{"compound": "Cd₃SSe₂", "space_group": "Cm", "system": "neutral vacant Cd site (Va_Cd) (site 4 of 6), 36-atom supercell", "method": "vdW-DF", "remark": "doubtful: the moment doesn't fit the electron count, so bands are partly filled on this k-mesh", "net magnetic moment of the simulation cell (spin only) [μ_B]": 1.007, "largest local spin magnetic moment μ_spin [μ_B]": 0.209}
{"compound": "Al₃GaIn₂P₆", "space_group": "Cm", "system": "neutral vacant P site (Va_P) (site 4 of 4), 36-atom supercell", "method": "DFT (PBEsol)", "remark": "doubtful", "net magnetic moment of the simulation cell (spin only) [μ_B]": 0.442, "largest local spin magnetic moment μ_spin [μ_B]": 0.110}
{"compound": "zincblende gadolinium(II) oxide", "system": "Zr on the Gd site (Zr_Gd), on 1 of 16 sublattice sites", "method": "HSEsol", "remark": "doubtful: the k-mesh, or the interpolation on it, may be too coarse", "net magnetic moment of the simulation cell (spin only) [μ_B]": 112.3}
{"compound": "Mg2GeSiO6", "space_group": "R3", "system": "Au substituting for Mg (site 2 of 2), 1 in 8", "method": "DFT (PBEsol)", "net magnetic moment of the simulation cell (spin only) [μ_B]": 0.999, "largest local spin magnetic moment μ_spin [μ_B]": 0.499}
{"compound": "InAlO3", "space_group": "P63/mmc", "system": "neutral Al vacancy, 30-atom cell", "method": "RPBE", "net magnetic moment of the simulation cell (spin only) [μ_B]": 3, "largest local spin magnetic moment μ_spin [μ_B]": 0.562}
{"compound": "θ-Al2O3", "space_group": "C2/m", "system": "Ge substituting for Al (4-fold site), 12.5% Ge", "method": "DFT (PBE)", "net magnetic moment of the simulation cell (spin only) [μ_B]": 0.975, "largest local spin magnetic moment μ_spin [μ_B]": 0.156}
{"compound": "GaInSSe", "space_group": "R3m", "system": "N on the S site (N_S) (next to 3 In), on 1 of 8 sublattice sites", "method": "rev-vdW-DF2", "remark": "doubtful: the moment doesn't fit the electron count, so bands are partly filled on this k-mesh", "net magnetic moment of the simulation cell (spin only) [μ_B]": 0.856, "largest local spin magnetic moment μ_spin [μ_B]": 0.270}
{"compound": "SrTiO3", "space_group": "R3m", "system": "neutral Sr vacancy, 35-atom cell", "method": "DFT (LDA)", "remark": "doubtful: the moment doesn't fit the electron count, so bands are partly filled on this k-mesh", "net magnetic moment of the simulation cell (spin only) [μ_B]": 1.067, "largest local spin magnetic moment μ_spin [μ_B]": 0.053}
{"compound": "ordered GaSe₀.₅S₀.₅", "system": "neutral vacant Ga site (Va_Ga) (next to 1 Ga and 3 S) in a sheet, 36-atom supercell", "method": "DFT (LDA)", "remark": "doubtful", "net magnetic moment of the simulation cell (spin only) [μ_B]": 0.480, "largest local spin magnetic moment μ_spin [μ_B]": 0.041}
{"compound": "marcasite-type ruthenium diarsenide", "space_group": "Pnnm", "system": "neutral N interstitial (Nᵢ), 24-atom supercell", "method": "DFT (PBE)", "remark": "doubtful: the moment doesn't fit the electron count, so bands are partly filled on this k-mesh", "net magnetic moment of the simulation cell (spin only) [μ_B]": 0.871, "largest local spin magnetic moment μ_spin [μ_B]": 0.195}
{"compound": "AgYCs₂F₆", "space_group": "Fm3̄m", "system": "Cd on the Ag site (Cd_Ag), on 1 of 4 sublattice sites", "method": "DFT (PBE)", "net magnetic moment of the simulation cell (spin only) [μ_B]": 1, "largest local spin magnetic moment μ_spin [μ_B]": 0.251}
{"compound": "Mo2Se3Te", "space_group": "P3m1", "system": "Sb substituting for Te, 1 in 4", "method": "WC", "remark": "doubtful", "net magnetic moment of the simulation cell (spin only) [μ_B]": 0.001, "largest local spin magnetic moment μ_spin [μ_B]": 0.002}